First-principles data

When the loss of one H⁺ and 2 H2O from [Sr(NH3)(H2O)8]²⁺ to give [Sr(NH3)(OH)(H2O)5]⁺ in aqueous solution is calculated with LC-ωPBE-D3(BJ)/SMD//B3LYP-D4 with no outer waters and a literature proton hydration energy (remark: the same calculation in ωB97M-V/SMD missed its lab check; the method's mean absolute error on like measurements is 4.1 log units), the pKa at 25 °C is 15.2.